Compound & Symmetry & Case & Method & Remark & Result \\
\hline
CaPbTi2O6 & Amm2 & neutral Ti-on-Ca antisite, 40-atom cell, from the pure elements & hybrid DFT (HSE06) & doubtful: it includes the strain energy of another functional's geometry & formation energy 2.53 eV \\
monoclinic CdSiPAs(010) slab & Cc, No. 9 & film 4.1 angstroms in thickness & PET-OMat-S (machine-learned potential) & - & surface energy 0.47 J/m² \\
MoRuGe & - & thin film exposing the (11$\bar{2}$0) face, thickness ≈ 8 Å, indices referred to the ordered cell & DFT (LDA) & - & density of states within about 0.2 eV of the Fermi level 0.903 states/eV per atom \\
Ti2AlC MAX phase & P63/mmc & Mo substituting for Ti, 1 in 16 & MS-B86bl & doubtful: it includes the strain energy of another functional's geometry & substitution energy 0.71 eV \\